{"compound": "a-Al2O3 (7.2 OH/nm²)", "system": "reaction AlMe3 → AlMe2* + Me* (AlMe3 = trimethylaluminium) at a full inhibitor layer of bis(dimethylamino)dimethylsilane (bound by SiMe2(NMe2)2 + H* → SiC4H12N* + C2H7N; 1.8 per nm²), less one molecule per cell,, 1.11 nm² cell, gas at 10 Pa", "method": "transition-state theory on HSE06-D3(BJ)//r²SCAN+rVV10", "remark": "not checked against measurements; one patch of a glass that a learned potential made; the product can fall back, so it assumes a further step that takes 1 s; the slab has a lower form; with estimated vibrations", "log10(r_net / s⁻¹) per site at 150 °C, competing reactions neglected": 0.4, "log10(r_net / s⁻¹) per site at 250 °C, competing reactions neglected": 0.3, "log10(r_net / s⁻¹) per site at 350 °C, competing reactions neglected": -0.4}
{"compound": "a-HfO2 (6.7 OH/nm²)", "system": "reaction [C4H9S]* + HfCl4 → Cl* + [C4H9S]HfCl3 at a full inhibitor layer of butanethiol (bound by BuSH + OH* → C4H9S* + H2O; 3.3 per nm²), 1.19 nm² cell, gas at 10 Pa", "method": "transition-state theory on HSE06-D3(BJ)//r²SCAN+rVV10", "remark": "not checked against measurements; from a constrained structure, not a true saddle; one patch of a glass that a learned potential made; the products lie above the transition state; with estimated vibrations", "log10(r_net / s⁻¹) per site at 150 °C, competing reactions neglected": -4.1, "log10(r_net / s⁻¹) per site at 250 °C, competing reactions neglected": 0.5, "log10(r_net / s⁻¹) per site at 350 °C, competing reactions neglected": 2.5}
{"compound": "clean (110) surface of tungsten", "system": "reaction AlMe3 → C3H8Al* + H* (by C-H scission; AlMe3 = trimethylaluminium), 1.13 nm² cell, gas at 10 Pa", "method": "transition-state theory on optB88-vdW//r²SCAN+rVV10", "remark": "r2SCAN+rVV10 missed its lab check on sticking probabilities; a lower path may exist; with estimated vibrations", "log10(r_net / s⁻¹) per site at 150 °C, competing reactions neglected": 4.5, "log10(r_net / s⁻¹) per site at 250 °C, competing reactions neglected": 4.4, "log10(r_net / s⁻¹) per site at 350 °C, competing reactions neglected": 4.4, "log10(r_net / s⁻¹) per site at 450 °C, competing reactions neglected": 4.4}
{"compound": "a-SiO2 (4.1 OH/nm²)", "system": "reaction O-H* + HfCp2Me2 → O-Hf(C5H5)Me2* + CpH (HfCp2Me2 = bis(cyclopentadienyl)dimethylhafnium), 1.45 nm² cell, gas at 10 Pa", "method": "transition-state theory on HSE06-D3(BJ)//r²SCAN+rVV10", "remark": "r2SCAN+rVV10 missed its lab check on sticking probabilities; one patch of a glass that a learned potential made; the saddle may be that of another motion; the slab has a lower form; with estimated vibrations", "log10(r_net / s⁻¹) per site at 150 °C, competing reactions neglected": -6.9, "log10(r_net / s⁻¹) per site at 250 °C, competing reactions neglected": -5.3, "log10(r_net / s⁻¹) per site at 350 °C, competing reactions neglected": -4.7, "log10(r_net / s⁻¹) per site at 450 °C, competing reactions neglected": -4.3}
{"compound": "a-Si3N4 surface bearing 4.3 NH2 groups and 4.3 NH groups per nm²", "system": "reaction [C6H4N3]* + MoCl5 → Cl* + [C6H4N3]MoCl4 at a full inhibitor layer of benzotriazole (bound by benzotriazole + NH2* → C6H4N3* + NH3; 3.4 per nm²), 1.16 nm² cell, gas at 10 Pa", "method": "transition-state theory on HSE06-D3(BJ)//r²SCAN+rVV10", "remark": "not checked against measurements; from a constrained structure, not a true saddle; its edge-sharing tetrahedra may be unusually reactive; one patch of a glass that a learned potential made; the slab has a lower form; with estimated vibrations", "log10(r_net / s⁻¹) per site at 250 °C, competing reactions neglected": -7.4, "log10(r_net / s⁻¹) per site at 400 °C, competing reactions neglected": -6.2, "log10(r_net / s⁻¹) per site at 550 °C, competing reactions neglected": -5.4}
{"compound": "TiN(111) covered by a complete O layer continuing the N sublattice, with H on one third of the O atoms", "system": "reaction C5H13O2Si* + H* → C3H8 + C2H6O2Si* at a full inhibitor layer of trimethoxy(propyl)silane (bound by Si(nPr)(OMe)3 + H* → SiC5H13O2* + CH4O; 1.8 per nm²), 1.62 nm² cell", "method": "transition-state theory on rev-vdW-DF2//r²SCAN+rVV10", "remark": "r2SCAN+rVV10 missed its lab check on layers' densities and losses; a higher saddle may lie on the way", "log10(r_net / s⁻¹) per site at 150 °C, competing reactions neglected": -7.7, "log10(r_net / s⁻¹) per site at 250 °C, competing reactions neglected": -3.7, "log10(r_net / s⁻¹) per site at 350 °C, competing reactions neglected": -0.9, "log10(r_net / s⁻¹) per site at 450 °C, competing reactions neglected": 1.0}
{"compound": "hydroxylated ZrO2(-111) in the monoclinic phase, with 4.5 bridging OH/nm²", "system": "reaction C4H9O2* + H* → C4H10O2 at a full inhibitor layer of butanal (bound by butanal + H* → C4H9O*; 3.0 per nm²), 1.33 nm² cell", "method": "transition-state theory on optB88-vdW//r²SCAN+rVV10", "remark": "r2SCAN+rVV10 missed its lab check on layers' densities and losses; the reference surface relaxed to a lower form", "log10(r_net / s⁻¹) per site at 150 °C, competing reactions neglected": -10.3, "log10(r_net / s⁻¹) per site at 250 °C, competing reactions neglected": -4.7, "log10(r_net / s⁻¹) per site at 350 °C, competing reactions neglected": -1.0, "log10(r_net / s⁻¹) per site at 450 °C, competing reactions neglected": 1.7}
{"compound": "a-MoO3 surface (4.1 OH nm⁻²) representing the native oxide of molybdenum", "system": "reaction O-[C3H9Si]* + Hf(NMe2)4 → O-Hf(NMe2)3* + [C3H9Si]NMe2 (Hf(NMe2)4 = tetrakis(dimethylamido)hafnium) at a full inhibitor layer of (dimethylamino)trimethylsilane (bound by SiMe3(NMe2) + H* → SiC3H9* + C2H7N; 2.7 per nm²), less one molecule per cell,, 1.46 nm² cell, gas at 10 Pa", "method": "transition-state theory on r²SCAN+rVV10", "remark": "not checked against measurements; a structure isn't fully relaxed; from a constrained structure, not a true saddle; its electronic state is in doubt; may be too low, as electrons probably enter the slab's coarsely sampled conduction band; one patch of a glass that a learned potential made; with estimated vibrations", "log10(r_net / s⁻¹) per site at 150 °C, competing reactions neglected": -24.0, "log10(r_net / s⁻¹) per site at 250 °C, competing reactions neglected": -19.1, "log10(r_net / s⁻¹) per site at 350 °C, competing reactions neglected": -16.6}
{"compound": "clean (110) surface of molybdenum", "system": "reaction Hacac → acac* + H* (by O-H scission; Hacac = acetylacetone (enol)), 1.12 nm² cell, gas at 10 Pa", "method": "transition-state theory on optB88-vdW//r²SCAN+rVV10", "remark": "r2SCAN+rVV10 missed its lab check on sticking probabilities; with estimated vibrations", "log10(r_net / s⁻¹) per site at 150 °C, competing reactions neglected": 4.4, "log10(r_net / s⁻¹) per site at 250 °C, competing reactions neglected": 4.4, "log10(r_net / s⁻¹) per site at 350 °C, competing reactions neglected": 4.3, "log10(r_net / s⁻¹) per site at 450 °C, competing reactions neglected": 4.3}
{"compound": "amorphous Si2N2O with 1.7 NH2, 3.4 OH and 3.4 NH per nm²", "system": "reaction OH* + aniline → NHPh* + H2O, 1.18 nm² cell, gas at 10 Pa", "method": "transition-state theory on HSE06-D3(BJ)//r²SCAN+rVV10", "remark": "r2SCAN+rVV10 missed its lab check on sticking probabilities; its edge-sharing tetrahedra may be unusually reactive; one patch of a glass that a learned potential made; the slab has a lower form; with estimated vibrations", "log10(r_net / s⁻¹) per site at 150 °C, competing reactions neglected": -11.1, "log10(r_net / s⁻¹) per site at 250 °C, competing reactions neglected": -9.1, "log10(r_net / s⁻¹) per site at 350 °C, competing reactions neglected": -7.8, "log10(r_net / s⁻¹) per site at 450 °C, competing reactions neglected": -6.8}
{"compound": "Ru(0001) surface covered by disordered RuO2 with 3.8 OH/nm² (Ru native-oxide model)", "system": "reaction [C4H12NSi]* + Ru(tmm)(CO)3 → [C4H12NSi]Ru(tmm)(CO)2* + CO (Ru(tmm)(CO)3 = tricarbonyl(trimethylenemethane)ruthenium) at a full inhibitor layer of bis(dimethylamino)dimethylsilane (bound by SiMe2(NMe2)2 + H* → SiC4H12N* + C2H7N; 1.9 per nm²), 1.57 nm² cell, gas at 10 Pa", "method": "transition-state theory on r²SCAN+rVV10", "remark": "not checked against measurements; an unconfirmed saddle; one patch of a glass that a learned potential made; with estimated vibrations", "log10(r_net / s⁻¹) per site at 150 °C, competing reactions neglected": -19.3, "log10(r_net / s⁻¹) per site at 250 °C, competing reactions neglected": -15.8, "log10(r_net / s⁻¹) per site at 350 °C, competing reactions neglected": -13.5}
{"compound": "clean (0001) surface of ruthenium", "system": "reaction HfCp(NMe2)3 → C11H22HfN3* + H* (by C-H scission; HfCp(NMe2)3 = (cyclopentadienyl)tris(dimethylamido)hafnium) at a full inhibitor layer of butylamine (bound by BuNH2 → C4H10N* + ½ H2; 2.5 per nm²), 1.57 nm² cell, gas at 10 Pa", "method": "transition-state theory on rev-vdW-DF2//r²SCAN+rVV10", "remark": "not checked against measurements; assumes that the H is carried off; the inhibitors move aside, over an unknown barrier; with estimated vibrations", "log10(r_net / s⁻¹) per site at 150 °C, competing reactions neglected": -12.7, "log10(r_net / s⁻¹) per site at 250 °C, competing reactions neglected": -11.6, "log10(r_net / s⁻¹) per site at 350 °C, competing reactions neglected": -10.9}